Simulation summary

The point defect Sc_Pt in VPt3 in Pm-3m (substitution level 1/24) was studied in r²SCAN, where its near-Fermi-level density of states (DOS, window half-width ≈ 0.4 eV) equals 0.823 states/eV per atom, its spin polarization near the Fermi level equals 69.12 %, its total spin moment ms of the cell equals 12.61 Bohr magnetons and its maximum site-projected spin moment equals 1.769 Bohr magnetons.
Within MS-B86bl, a 2D sheet of Mn2NiO8 in P-3 (thickness of 3 layers) is found to have an E_vac − E_VBM of 7.71 eV.
In2Al2Se3Te in Pm was studied in HSE06+D3(BJ), where its volume per atom equals 27.1 Å³ per atom.
Within r²SCAN, CaAu2In2 in I4/mmm is found to have a volume per atom of 23.7 Å³ per atom.
Within GGA-PBEsol, NbNi3 in R-3m is found to have a near-Fermi-level density of states (DOS, window half-width ≈ 0.4 eV) of 0.832 states/eV per atom, a GH of 91.08 GPa, a Hill-averaged Young's modulus of 241.7 GPa, a C11 of 386.9 GPa, a C12 of 174.6 GPa and a C13 of 150.5 GPa.
Within DFT-LDA, MnNiZn6 in P4/mmm is found to have a near-Fermi-level density of states (DOS, window half-width ≈ 0.4 eV) of 0.413 states/eV per atom, a spin polarization near the Fermi level of -13.93 % and a maximum site-projected spin moment of 2.917 Bohr magnetons.
Within GGA-PBEsol, TiMnCrO6 in P312 (remark: not the ground state) is found to have a volume per atom of 9.5 Å³ per atom.
Within PET-MAD-S 1.6 (machine-learned potential), BaZnP in C2/m is found to have a GH of 22.36 GPa, a Hill-averaged Young's modulus of 57.22 GPa, a Poisson's ratio from the Hill-averaged bulk and shear moduli of 0.280, a longitudinal sound speed in the polycrystalline material of 3.953 km/s, a S-wave velocity of the polycrystalline material of 2.187 km/s and a Debye temperature (elastic) of 239.8 K.
The (001) surface of IrNiO4 in P2/c (7.5 Å film) was studied in HSE, where its maximum site-projected spin moment equals 1.614 Bohr magnetons.
Cd3Hg4STe6 in Cm was studied in r²SCAN, where its unit-cell edge length a equals 15.17 Å, its length of lattice vector b equals 4.586 Å, its cell parameter along the c axis equals 13.67 Å and its β (conventional cell) equals 95.53 °.
Within GGA-PBEsol, the (110) surface of MgZrRhZn in F-43m (4.5 Å film) is found to have a work function φ of 3.75 eV.
The (100) surface plane of Al2SSe2 in Imm2 (11.4 Å slab) was studied in HSE, where its calculated band gap Eg equals 3.43 eV.
Within r²SCAN, molybdenum hemicarbide (Mo2C) in Pbcn is found to have a formation enthalpy of -0.17 eV per atom. When it is measured, the formation enthalpy is -52.3 kJ/mol (orthorhombic, 298 K).
The (11-20) surface of Pb4GeTe5 in R-3m (4.5 Å film) was studied in r²SCAN, where its mean nearest-neighbour distance equals 2.961 Å, its height difference between the highest and lowest nuclei in the film equals 2.423 Å and its min. internuclear distance equals 2.756 Å.
Within r²SCAN, Sc2Zn3O6 in R3m is found to have a calculated widest DOS gap near the Fermi level EF of 2.518 eV and a calculated highest occupied to lowest unoccupied eigenvalue gap of 2.518 eV.
The (10-10) surface of Y3PdAl3Si2 in P-62m (17.8 Å film) was studied in GGA-PBEsol, where its work function φ equals 2.93 eV.
Within r²SCAN, TiAlCoCu2 in Cmcm is found to have a volume per atom of 12.5 Å³ per atom.
The point defect V_Ru× (next to 4 Co, 4 Ru and 4 Ta) in Ta2Ru3Co3 in P4mm (periodic cell with 32 atoms) was studied in TPSS, where its near-Fermi-level density of states (DOS, window half-width ≈ 0.4 eV) equals 1.109 states/eV per atom.
Within GGA-PBEsol, the (010) surface plane of strontium iron niobate (Sr2FeNbO6) in P21/c (11.1 Å slab) (remark: not the ground state) is found to have a surface formation energy of 1.06 J/m².
Within BEEF-vdW, the (100) surface plane of Mn4RhCo3 in I4/mmm (4.0 Å slab) is found to have a work function φ of 4.15 eV.
The (11-20) surface plane of YGaN2 in P3m1 (5.3 Å slab) was studied in rSCAN, where its calculated band gap Eg equals 1.38 eV.
The point defect Nb_Ta in Ta4Mo5 in I4/mmm (substitution level 1/12) was studied in r²SCAN, where its energy of substitution equals 0.07 eV.
Pt2AuZn in P4/mmm was studied in HSE03+SOC, where its calculated band gap Eg equals 0.00 eV.
Within AM05, CdInPS in R3m is found to have a formation enthalpy of -0.39 eV per atom.
Within rVV10, Hf5S7Se3 in Cm is found to have a direction-averaged hole mass mh (harmonic mean) of 0.642 m_e, a GH of 24.34 GPa, a Hill-averaged Young's modulus of 60.09 GPa and a Poisson's ratio from the Hill-averaged bulk and shear moduli of 0.234.
Within r2SCAN+rVV10, IrPtNi2Al4 in Cm is found to have a near-Fermi-level density of states (DOS, window half-width ≈ 0.4 eV) of 0.414 states/eV per atom.
NbMo3S2Se6 in P3m1 was studied in GFN1-xTB (tight binding) (remark: doubtful: it relaxed to a cell whose proportions differ from the given one's by over 8%), where its near-Fermi-level density of states (DOS, window half-width ≈ 0.4 eV) equals 0.360 states/eV per atom.
Within r²SCAN, Pb5Sn3SeTe7 in R3m is found to have a formation enthalpy of -0.43 eV per atom.
The (110) surface of Pb4SSe2Te in P4/mmm (9.2 Å film) was studied in r2SCAN+rVV10, where its E_vac − E_VBM equals 4.37 eV.
The (110) surface of Ca2Ti3O8 in C2/m (5.2 Å film) was studied in HSE, where its surface formation energy equals 0.89 J/m².
Within HSE12s, a 2D sheet of HfZrV2Se8 in C2/m (layer number N = 1) is found to have a maximum site-projected spin moment of 1.801 Bohr magnetons.
Within r²SCAN, the point defect Mn_Ni in KNa2NiO2 in I4/mmm (substitution level 1/5) (remark: doubtful: the cells may be in different spin or electronic states, so their differences needn't come from the stated change) is found to have a unit-cell edge length a of 4.656 Å, a cell parameter along the c axis of 9.112 Å, an average nearest-neighbor distance at the 2-coordinate dopant site of 1.817 Å and a relative change in volume per atom of 2.209 %.